When a native Hf interstitial (Hf_i) in monoclinic HfO2 in P21/c (charge +3, spin 1/2, about C1 symmetry, nucleus: O with 4 Hf at 2.02 to 2.23 Å, 2.02 Å from the atom with the most spin) is calculated with HSE06, the isotropic ¹⁷O hyperfine coupling a is -1.21 MHz, the axial ¹⁷O hyperfine coupling b (A∥ = a + 2b) is -3.90 MHz, the quadrupole coupling eQVzz/h of ¹⁷O is -2.26 MHz, the field-gradient asymmetry η is 0.50, the net spin on the atom (in its Voronoi cell) is 0.030 electrons and the net p spin on the atom (in its PAW sphere) is 0.012 electrons.
We ran PBEsol on HSE06 geometries on a vacancy of N in Si2N2O in Cmc21 (charge -2, spin 1/2, about C1 symmetry, nucleus: O with 2 Si at 1.61 to 1.68 Å, 3.44 Å from the atom with the most spin) and found that its isotropic ¹⁷O hyperfine coupling a is -8.69 MHz, its axial ¹⁷O hyperfine coupling b (A∥ = a + 2b) is -2.68 MHz, its quadrupole coupling eQVzz/h of ¹⁷O is -4.22 MHz and its net spin on the atom (in its Voronoi cell) is 0.019 electrons.
When a substitutional P impurity at the Si site neighboring a substitutional O impurity at the N site (P_Si–O_N) in beta-N4Si3 (charge -1, spin 1/2, on the N site with 3 Si at a mean 1.73 Å, about C1 symmetry, nucleus: O with 2 Si at 1.63 Å, part of the defect, 3.57 Å from the atom with the most spin) is calculated with r2SCAN on HSE06 geometries (remark: this charge is never the stable one; in a test radical the isotropic part was over 25% off the all-electron value), the isotropic ¹⁷O hyperfine coupling a is -0.72 MHz and the axial ¹⁷O hyperfine coupling b (A∥ = a + 2b) is -0.20 MHz.
When a substitutional N impurity at the O site (N_O) in hafnon (HfO4Si) (charge +3, spin 1, about C1 symmetry, nucleus: O with 1 Si at 1.63 Å and 2 Hf at 2.10 to 2.34 Å, 2.69 Å from the atom with the most spin) is calculated with DD-PBE0 on HSE06 geometries (remark: this charge is never the stable one; a lower, rearranged state exists), the isotropic ¹⁷O hyperfine coupling a is -4.73 MHz, the axial ¹⁷O hyperfine coupling b (A∥ = a + 2b) is -2.33 MHz, the quadrupole coupling eQVzz/h of ¹⁷O is -3.03 MHz and the net spin on the atom (in its Voronoi cell) is 0.025 electrons.
When the Al vacancy (V_Al) in corundum (Al2O3) (charge +2, spin 3/2, about C1 symmetry, nucleus: O with 3 Al at 1.87 to 1.93 Å, with the most spin, mean of 2 alike) is calculated with DD-PBE0 on HSE06 geometries (remark: a lower, rearranged state exists; the state is in doubt), the isotropic ¹⁷O hyperfine coupling a is -18.9 MHz, the axial ¹⁷O hyperfine coupling b (A∥ = a + 2b) is -42.5 MHz, the quadrupole coupling eQVzz/h of ¹⁷O is -13.9 MHz and the net spin on the atom (in its Voronoi cell) is 0.825 electrons.
When the Ga vacancy neighboring a substitutional Si impurity at the Ga site (V_Ga–Si_Ga) in β-Ga2O3 in C2/m (charge -1, spin 1/2, on the Ga site with 4 O at a mean 1.84 Å and the Ga site with 4 O at a mean 1.84 Å, about Cs symmetry, nucleus: O with 3 Ga at 2.01 to 2.07 Å, with the most spin) is calculated with DD-PBE0 on HSE06 geometries (remark: this charge is never the stable one), the isotropic ¹⁷O hyperfine coupling a is -52.2 MHz, the axial ¹⁷O hyperfine coupling b (A∥ = a + 2b) is -129 MHz, the quadrupole coupling eQVzz/h of ¹⁷O is -14.2 MHz and the net spin on the atom (in its Voronoi cell) is 0.866 electrons.
When a native O interstitial neighboring a substitutional Si impurity at the Ga site (O_i–Si_Ga) in monoclinic GaInO4Zn in P2/m (Ga and Zn ordered in rows, charge 0, spin 1/2, about C1 symmetry, nucleus: O with 1 Si at 1.70 Å and 1 Zn at 1.93 Å, part of the defect and with the most spin) is calculated with DD-PBE0 on HSE06 geometries (remark: this charge is never the stable one), the isotropic ¹⁷O hyperfine coupling a is -50.2 MHz, the axial ¹⁷O hyperfine coupling b (A∥ = a + 2b) is -87.4 MHz, the quadrupole coupling eQVzz/h of ¹⁷O is -7.90 MHz and the net spin on the atom (in its Voronoi cell) is 0.519 electrons.
We ran PBEsol on HSE06 geometries on interstitial F next to interstitial F in alpha-quartz SiO2 in P3221 (charge -1, spin 1/2, about C1 symmetry, nucleus: O with 2 Si at 1.63 to 1.75 Å, 2.25 Å from the atom with the most spin) (remark: this charge is never the stable one; HSE06, which gave the structure, may spread the hole too far) and found that its isotropic ¹⁷O hyperfine coupling a is -18.2 MHz, its axial ¹⁷O hyperfine coupling b (A∥ = a + 2b) is -54.3 MHz, its quadrupole coupling eQVzz/h of ¹⁷O is 5.45 MHz and its net spin on the atom (in its Voronoi cell) is 0.345 electrons.
When a substitutional Sn impurity at the Ti site (Sn_Ti) in anatase O2Ti in I41/amd (charge +1, spin 1/2, about C2v symmetry, nucleus: O with 3 Ti at 1.92 to 1.99 Å, 2.71 Å from the atom with the most spin, mean of 4 alike) is calculated with PBEsol on HSE06 geometries, the isotropic ¹⁷O hyperfine coupling a is -6.48 MHz, the axial ¹⁷O hyperfine coupling b (A∥ = a + 2b) is -11.0 MHz and the net spin on the atom (in its Voronoi cell) is 0.071 electrons.
When the In vacancy (V_In) in bixbyite In2O3 (charge -2, spin 1/2, on the In site with 6 O at a mean 2.19 Å, about C1 symmetry, nucleus: O with 4 In at 2.17 to 2.26 Å, 2.73 Å from the atom with the most spin) is calculated with HSE06 (remark: this charge is never the stable one), the isotropic ¹⁷O hyperfine coupling a is -4.86 MHz, the axial ¹⁷O hyperfine coupling b (A∥ = a + 2b) is -8.82 MHz, the quadrupole coupling eQVzz/h of ¹⁷O is 2.01 MHz, the field-gradient asymmetry η is 0.74, the net spin on the atom (in its Voronoi cell) is 0.047 electrons and the net s spin on the atom (in its PAW sphere) is 0.001 electrons.
When Cu on Zr's site in monoclinic ZrO2 in P21/c (charge 0, spin 1/2, about C1 symmetry, nucleus: O with 1 Cu at 1.86 Å and 2 Zr at 2.14 to 2.20 Å, 2.77 Å from the atom with the most spin) is calculated with DD-PBE0 on HSE06 geometries, the isotropic ¹⁷O hyperfine coupling a is -6.64 MHz, the axial ¹⁷O hyperfine coupling b (A∥ = a + 2b) is -4.90 MHz, the quadrupole coupling eQVzz/h of ¹⁷O is -7.10 MHz and the net spin on the atom (in its Voronoi cell) is 0.028 electrons.
When a vacancy of Y in cubic Y2O3 in Ia-3 (charge +1, spin 1, on the Y site with 6 O at a mean 2.28 Å, about C1 symmetry, nucleus: O with 1 O at 1.32 Å and 2 Y at 2.58 to 2.62 Å, 3.84 Å from the atom with the most spin, mean of 2 alike) is calculated with HSE06 (remark: the state is in doubt), the isotropic ¹⁷O hyperfine coupling a is -23.3 MHz, the axial ¹⁷O hyperfine coupling b (A∥ = a + 2b) is -42.1 MHz, the net spin on the atom (in its Voronoi cell) is 0.481 electrons, the net s spin on the atom (in its PAW sphere) is 0.009 electrons and the net p spin on the atom (in its PAW sphere) is 0.397 electrons.